Relaxed structures from a DFT study of the etch step *Ga + *OH + HF(g) + H2O(g) → *Ga-F + H2O(g) + H2O(g) (HF turning OH into H2O, with H2O as the proton's relay, with its F going to Ga) on amorphous InGaZnO4 with 6.9 OH per nm²

They can include metastable forms and reference structures, such as a clean host or a free molecule. Learned potentials proposed many of the starting structures, and made any amorphous part.

A slab (FGa12H13In12O54Zn12), relaxed in r2SCAN+rVV10 with the first 49 atoms held:
104
Lattice="10.829 0 0 0.3179 10.7511 0 0 0 27.5" pbc="T T F"
H 6.159 1.301 6.038
H 9.985 6.903 6
O 6.706 1.677 6.732
H 1.831 8.44 6.737
O 10.09 6.826 6.95
O 8.868 9.608 7.05
H 6.772 5.285 7.134
O 2.513 8.651 7.381
H 3.297 10.146 7.561
Zn 3.717 7.121 7.902
Zn 6.086 3.032 8.03
O 6.423 4.947 7.963
O 2.601 5.678 8.016
In 7.698 0.346 8.124
Zn 0.766 6.134 8.088
Ga 9.493 8.29 8.071
O 3.888 10.652 8.162
O 5.386 7.717 8.442
O 4.489 2.702 9.114
O 0.259 7.92 9.051
O 1.716 3.176 9.243
Zn 1.709 9.127 9.236
Ga 4.83 9.322 9.173
O 7.258 2.042 9.269
In 2.622 1.39 9.402
H 9.552 5.044 9.396
O 10.501 5.272 9.447
O 6.345 10.305 9.376
O 8.415 7.617 9.45
In 3.377 4.463 9.578
In 6.727 6.307 9.645
O 9.246 10.389 9.787
O 0.994 0.127 9.881
O 3.435 8.629 10.243
In 5.629 1.426 10.6
O 8.09 4.944 10.619
O 4.987 5.459 10.582
Ga 10.218 0.599 10.681
O 9.913 2.411 10.734
Zn 8.079 2.971 10.749
In 10.23 7.105 10.838
In 7.68 9.351 10.783
In 0.573 3.853 10.89
O 3.678 0.929 11.12
O 2.184 5.177 11.183
Zn 4.381 7.154 11.381
O 6.287 7.765 11.385
O 6.467 2.804 11.964
Zn 2.419 8.977 11.968
O 0.566 8.503 11.882
O 6.583 0.075 11.972
O 1.539 2.358 12.114
O 10.4 5.538 12.212
Zn 5.674 4.575 12.29
Ga 8.68 4.976 12.436
O 8.767 8.322 12.438
O 9.965 0.342 12.522
Ga 2.895 1.194 12.863
O 3.3 7.318 12.905
Ga 7.12 7.54 13.081
Ga 10.279 9.336 13.083
O 8.909 3.294 13.19
O 7.184 5.714 13.213
In 2.305 5.429 13.279
O 3.046 10.109 13.324
In 10.755 2.176 13.443
In 6.534 1.261 13.596
O 4.261 4.608 13.658
O 4.448 1.656 13.877
Zn 4.095 8.616 14.148
O 5.999 8.486 14.188
O 1.639 1.342 14.452
O 0.968 4.066 14.526
Ga 4.735 3.244 14.763
O 1.328 6.591 14.834
O 10.813 9.62 14.826
O 6.601 2.938 15.006
Ga 8.401 3.348 14.995
O 7.437 0.036 15.053
Zn 1.887 10.3 15.182
H 1.862 7.278 15.286
O 9.739 2.106 15.434
O 8.395 7.902 15.418
O 9.123 4.922 15.536
Ga 7.068 9.169 15.525
Zn 9.234 0.311 15.743
Ga 0.206 5.352 15.748
O 2.917 8.7 15.738
In 1.509 2.567 16.092
Zn 10.284 8.409 16.231
O 3.622 3.182 16.27
Ga 8.471 6.375 16.48
H 3.359 8.789 16.59
H 3.728 3.916 16.885
O 10.289 6.669 16.944
O 1.396 0.678 16.999
F 6.191 9.061 17.074
O 0.967 4.283 17.185
O 9.931 10.021 17.347
O 7.053 6.063 17.514
H 0.641 0.436 17.551
H 6.574 6.89 17.653
H 0.495 4.331 18.021
H 9.259 9.952 18.031
